DFT results

CdZnS2 (R3m), (11-20) surface, 3.9 Å film | DFT (PBEsol) | CBM depth below vacuum: 3.66 eV
Li4NH (I41/a), (001) surface, 4.9 Å film | r2SCAN meta-GGA | CBM depth below vacuum: 1.17 eV